amorphous indium gallium zinc oxide with an atomic ratio of In:Ga:Zn = 3:1:2, In atom (bonded to 6 O at 2.05 to 2.41 Å), sample 4, generated by quenching, no defect introduced by r2SCAN with semicore states (remark: such values missed their lab check, which had only other elements; a learned potential made the glass; the sign means little, as η is near 1) => ¹¹⁵In NMR quadrupolar coupling parameter C_Q 332 MHz
elementary step *Al(Me-amd)(C2H5) → *Al(Me-amd) + *C2H5 over Al/Rh-terminated RhAl(110), Me-amd: N,N'-dimethylacetamidinate by rev-vdW-DF2 => breaking Al-C bond distance at the TS 2.74 Å, ν‡ (magnitude of the imaginary frequency, fixed slab) 135 cm⁻¹, net charge on the adsorbate at the saddle point (Bader partitioning) 0.39 e, ZPE correction to Ea,fwd -0.06 eV